compound, symmetry, system, functional, remark, formation energy [eV/atom]
C1 Ge4 Pb1 Si3 Sn1, Cm, -, RPBE, doubtful: it includes the strain energy of another functional's geometry, 0.34
Au3 Ti1, I4/mmm, -, PET-OMat-S (machine-learned potential), -, -0.32
Cd4ZnSe4S, Cm, -, MS2, doubtful: it includes the strain energy of another functional's geometry, -0.58
Cu2 Ni1, Fm-3m, -, PBE, -, 0.44
ordered Sc0.25Al0.75N, Pm-3m, -, LDA, -, -1.65
Sb1 Se4 Ta1, Cm, -, PBE+D3(BJ), -, -0.38
Cd2 Te3 Zn1, C2, -, LDA, -, -0.26
Hf2 N3 Ti1, C2/m, -, PBEsol, -, -1.96
Li4Si2PN3, Amm2, -, r2SCAN, doubtful: it includes the strain energy of another functional's geometry, -0.36
Hf1 Nb1 S6 Zr1, Cm, "two-dimensional crystal, 1L nanosheet", PET-OMat-S (machine-learned potential), doubtful: it includes the strain energy of another functional's geometry, -1.35
cubic CsSnCl3, Pm-3m, -, PBEsol, -, -1.48
C3 Hf3 N3 Ti2 Zr1, P31m, -, rVV10, doubtful: it includes the strain energy of another functional's geometry, -1.14
Ge2HfSi3N8, Pm, -, PET-MAD-S 1.6+D3(BJ) (machine-learned potential), -, -0.95
B2NP, R3m, -, SevenNet-0 (machine-learned potential), -, -0.33
Ge3Si3P4As2, Cm, "sheet, 1 layer", LDA, doubtful: it includes the strain energy of another functional's geometry, 0.01
Mg3 S3 Se1 Zn1, Amm2, -, MACE-MPA-0+D3(BJ) (machine-learned potential), -, -1.28